DFT results

- bare Cu(111) vs. a-SiO2 (4.1 OH/nm²), initial uptake of methoxo(methyl)bis(methylcyclopentadienyl)hafnium after the inhibitor trimethoxy(propyl)silane (100 Pa; a layer with a one-molecule gap in each cell wherever it stays), precursor pressure at the surface 10 Pa: transition-state theory on optB88-vdW//r²SCAN+rVV10 (no better than guessing on published processes) (remark: r2SCAN+rVV10 missed its lab check on sticking probabilities; first steps on ideal surfaces, not a film's selectivity; one patch of a glass that a learned potential made; the limits are for a further step that takes 1 s or no time; the reference surface relaxed to a lower form; the slab has a lower form; this approach missed its lab check on selectivity; uptake on Cu(111) may be too high) lower limit of the common logarithm of the Cu(111)-to-SiO2 uptake-rate ratio at 150 °C -10.3, lower limit of the common logarithm of the Cu(111)-to-SiO2 uptake-rate ratio at 250 °C -3.5, lower limit of the common logarithm of the Cu(111)-to-SiO2 uptake-rate ratio at 350 °C -2.8, upper bound for the uptake rate on Cu(111) relative to that on SiO2, as log10, at 150 °C -2.1, upper bound for the uptake rate on Cu(111) relative to that on SiO2, as log10, at 250 °C 3.1, upper bound for the uptake rate on Cu(111) relative to that on SiO2, as log10, at 350 °C 2.8